{"formula": "Si-rich a-SiN:H with 13 at.% H (Si52N56H16 model)", "case": "reaction Si-N + HCl → Si-Cl + H-N of one molecule with one Si-N bond, at one 1.76 Å bond picked for a low product, with the attacked Si bonded to 1 H, 2 N and 1 Si, and the leaving N to 3 Si at angles of 119° and 125° to the bond, with the molecule beside it, before it reacts", "xc": "r²SCAN+rVV10", "remark": "the glass is a bond-switching model", "Si(attacked)–N(leaving) distance [angstrom]": 1.79, "r(Si_attacked–Cl_molecule) [angstrom]": 3.74, "separation between the incoming molecule's Cl and the transferred H [angstrom]": 1.31, "distance between the leaving-group nitrogen and the transferring hydrogen [angstrom]": 1.99}